Simulation summary

r²SCAN ΔSCF on r²SCAN+rVV10 geometries predicts that a C atom (in C6H16HfN2; bonded to 2 H, N and C; one of 2 alike) of the adsorbed product of the step O-Hf(NEtMe)3* + H → O-Hf(NEtMe)2* + HNEtMe (earlier: Hf(NEtMe)4 binds at O-H and loses NEtMe as HNEtMe) on (101)-oriented α-cristobalite SiO2 with a single-silanol surface concentration of 4.9 × 10¹⁴ cm⁻² (θ = 0.61 nm⁻²) (remark: not checked against measurements; the product may have lower forms) has a core-level C 1s binding-energy shift (relative to C bonded to 2 H, N and C in gaseous Hf(NEtMe)4) of 0.02 eV, an initial-state part of the C 1s shift (relative to C bonded to 2 H, N and C in gaseous Hf(NEtMe)4) of 0.62 eV and a final-state (screening) part of the C 1s shift (relative to C bonded to 2 H, N and C in gaseous Hf(NEtMe)4) of -0.60 eV.